formula	symmetry	system	theory	remark	result
AgPdSr2	P21/m, no. 11	-	DFT-HSE06	-	average DOS within approximately ±0.2 eV of the Fermi level 0.420 states/eV per atom
Mn3Cr2V4	P-3m1, no. 164	(10-10) slab, 13.9 Å film	DFT-HSE06	-	average DOS within approximately ±0.2 eV of the Fermi level 0.452 states/eV per atom
ZrPtGe	Pnma	(010) surface, 7.9 Å film	DFT-r2SCAN	-	average DOS within approximately ±0.2 eV of the Fermi level 0.629 states/eV per atom
Sn4CuCo	R-3m, no. 166	(11-20) slab, 4.4 Å film	SOGGA	-	average DOS within approximately ±0.2 eV of the Fermi level 0.784 states/eV per atom
Ir5Fe	Cm, no. 8	-	DFT-r2SCAN	-	average DOS within approximately ±0.2 eV of the Fermi level 0.967 states/eV per atom; spin polarization ratio near the Fermi energy 12.36 %; largest local magnetic moment (spin contribution) 3.261 μ_B
In2PdPtBa	P4/nmm, no. 129	(100) slab, 9.5 Å film	DFT-PBEsol	doubtful: the cells may differ in a second way, such as a distortion that only some of them made, so their differences needn't come from the stated change	average DOS within approximately ±0.2 eV of the Fermi level 0.542 states/eV per atom
GaIrYLa	-	slab cut parallel to the (010) plane, about 10 Å thick (on the ordered crystal's own axes)	HISS+SOC	-	average DOS within approximately ±0.2 eV of the Fermi level 0.562 states/eV per atom
Hf2CN	I41/amd, no. 141	-	DFT-PBEsol	-	average DOS within approximately ±0.2 eV of the Fermi level 0.209 states/eV per atom